r2SCAN meta-GGA gives Ba₅P₂F₄ (P3m1) a crystallographic density Dx of 4.66 g/cm^3, a formation energy ΔEcp relative to the most competing phases of 103 meV per atom and a cohesive energy per atom of 4.61 eV/atom.
r2SCAN meta-GGA predicts that La₂AlWN₅ (P2₁/c) has a crystallographic density Dx of 6.19 g/cm^3, a formation energy ΔEcp relative to the most competing phases of 50 meV per atom and a cohesive energy per atom of 6.23 eV/atom.
r2SCAN+rVV10 predicts that Ti₂AsF (P2₁/m) has a crystallographic density Dx of 5.42 g/cm^3, a formation energy ΔEcp relative to the most competing phases of 87 meV per atom, a cohesive energy per atom of 5.27 eV/atom and a density of states at the Fermi level of 0.45 per eV per atom.
r2SCAN+rVV10 predicts that Hg2Cd3Se5 (Imm2) has a crystallographic density Dx of 6.57 g/cm^3, a formation energy ΔEcp relative to the most competing phases of 14 meV per atom and a cohesive energy per atom of 2.42 eV/atom.
r2SCAN+rVV10 predicts that BaIn₂Sb₂ (R3̄m) has a crystallographic density Dx of 5.74 g/cm^3, a formation energy ΔEcp relative to the most competing phases of -20 meV per atom, a cohesive energy per atom of 3.28 eV/atom and a density of states at the Fermi level of 0.00 per eV per atom.
r2SCAN meta-GGA predicts that ZrMoN₂ (P6₃/mmc) has a crystallographic density Dx of 8.13 g/cm^3, a cohesive energy per atom of 6.24 eV/atom and a density of states at the Fermi level of 0.232 per eV per atom.
r2SCAN+U+rVV10 gives Bi₃NiO₆ (P1̄) a crystallographic density Dx of 8.80 g/cm^3 and a formation energy ΔEcp relative to the most competing phases of 43 meV per atom.
r2SCAN+rVV10 predicts that Ta₂SbO₇ (P1) has a crystallographic density Dx of 8.09 g/cm^3, a formation energy ΔEcp relative to the most competing phases of 10 meV per atom and a cohesive energy per atom of 6.60 eV/atom.
r2SCAN meta-GGA gives Y₅Si₂ (C2/m) (no spin) a crystallographic density Dx of 4.38 g/cm^3, a cohesive energy per atom of 4.81 eV/atom and a density of states at the Fermi level of 0.678 per eV per atom.
r2SCAN meta-GGA predicts that BiReO₄ (Cmcm) has a crystallographic density Dx of 9.57 g/cm^3, a formation energy ΔEcp relative to the most competing phases of 3 meV per atom, a cohesive energy per atom of 5.11 eV/atom and a density of states at the Fermi level of 0.17 per eV per atom.
r2SCAN meta-GGA predicts that Sr₅O₄ (R3̄m) has a crystallographic density Dx of 4.57 g/cm^3, a formation energy ΔEcp relative to the most competing phases of 78 meV per atom, a cohesive energy per atom of 4.83 eV/atom and a density of states at the Fermi level of 0.26 per eV per atom.
r2SCAN meta-GGA predicts that Li2Sc4HfV2N8 (P3m1) has a crystallographic density Dx of 5.56 g/cm^3, a formation energy ΔEcp relative to the most competing phases of 81 meV per atom, a cohesive energy per atom of 5.99 eV/atom and a density of states at the Fermi level of 0.19 per eV per atom.